Simulation summary

formula; space group; system; functional; mean density of states in a window of roughly ±0.2 eV centred on EF [states/eV per atom]; DOS spin polarization near EF [%]
TaCrB4; P6/mmm; (11-20) face, 7.6 Å thin film; HSE06; 0.191; 45.53